Calculated properties

Within RPBE//r2SCAN+rVV10, fully dehydroxylated, siloxane-bridged α-quartz SiO₂(0001) following uptake of 1.4 HCl/nm² on the clean surface (surface area of 1.44 nm² per cell) (remark: a rebuilt layer, which a real surface needn't reach) is found to have a surface-modification-induced change in vacuum level relative to the electrostatic potential at the slab center of -0.20 eV.
a rearranged form of amorphous HfO2 with F, after adsorbing 3.3 HF per nm² (1.20 nm² cell) was studied in r2SCAN+rVV10 (remark: a rebuilt layer, which a real surface needn't reach; one patch of a glass that a learned potential made), where its surface-modification-induced change in vacuum level relative to the electrostatic potential at the slab center equals -0.44 eV.